First-principles data

With r²SCAN+U and HSE06, we obtain for CaMn(BO₃)₂ (space group R3̄, rhombohedral) a largest ω_LO among the polar modes of 1384 cm⁻¹.
With r²SCAN, we obtain for Hg₅O₄Br₂ (space group Ibam, orthorhombic) a largest ω_LO among the polar modes of 607 cm⁻¹.
Calculations on Sb₂S₃ (space group C2/m, monoclinic) with r²SCAN and r²SCAN+rVV10 yield a largest ω_LO among the polar modes of 352 cm⁻¹.
Calculations on half-Heusler NbIrSn with r²SCAN yield a largest ω_LO among the polar modes of 239 cm⁻¹.
Calculations on CaMgIn4S8 (space group R3m) with r²SCAN yield a largest ω_LO among the polar modes of 378 cm⁻¹.
Calculations on InAsS₃ (space group Cmc2₁, orthorhombic) with r²SCAN and r²SCAN+rVV10 yield a largest ω_LO among the polar modes of 357 cm⁻¹.
With r²SCAN, we obtain for Nd2Sn2O7 (space group Fd-3m) a largest ω_LO among the polar modes of 667 cm⁻¹.
Calculations on Sr₅In₂P₆ (space group Pbam, orthorhombic) with r²SCAN and r²SCAN+rVV10 yield a largest ω_LO among the polar modes of 317 cm⁻¹.
With r²SCAN, we obtain for Pb3Ga10GeO20 (space group C2/m) a largest ω_LO among the polar modes of 802 cm⁻¹.
With r²SCAN, we obtain for K₄Be₃O₅ (space group C2/c, monoclinic) a largest ω_LO among the polar modes of 1204 cm⁻¹.
With r²SCAN, we obtain for Sm₂SnS₅ (space group Pbam, orthorhombic) a largest ω_LO among the polar modes of 343 cm⁻¹.
Calculations on YOS (space group Cmce, orthorhombic) with r²SCAN yield a largest ω_LO among the polar modes of 554 cm⁻¹.
Calculations on K₄HgP₂ (space group R3̄m, rhombohedral) with r²SCAN and r²SCAN+rVV10 yield a largest ω_LO among the polar modes of 365 cm⁻¹.
Calculations on Pr(HCO₂)₃ (space group R3m, rhombohedral) with r²SCAN yield a largest ω_LO among the polar modes of 3035 cm⁻¹.
Calculations on beta-LiUO₂(AsO₄) (space group P1̄, triclinic) with r²SCAN yield a largest ω_LO among the polar modes of 971 cm⁻¹.
Calculations on Cr(SO₄)F (space group P1̄, triclinic) with r²SCAN+U and HSE06 yield a largest ω_LO among the polar modes of 1261 cm⁻¹.